Calculations on Ag₂HgSiSSe₃ (Cm) with DFT-HSE06 yield a lattice parameter along the a axis of 8.143 Å, a b lattice parameter of 8.208 Å, a c-axis lattice parameter of 7.236 Å, a density of 5.899 g/cm3, a mean nearest-neighbour distance of 2.359 Å and an angle β between the conventional lattice vectors a and c of 123.8 deg.
Calculations on LiYS₂ (I4₁/amd) with DFT-PBEsol (remark: without LO-TO splitting) yield a highest-frequency Γ mode without LO–TO splitting of 293 cm^-1.
Calculations on Ti₂WAl₃ (P2/m) with WC yield a calculated band gap Eg of 0.00 eV.
With DFT (LDA), we obtain for Na3HgF6 (R3) (remark: doubtful: the average over energy may be far from the value at the Fermi level itself, and can even change the other way) a density of states within about 0.2 eV of the Fermi energy of 1.011 states/eV per atom.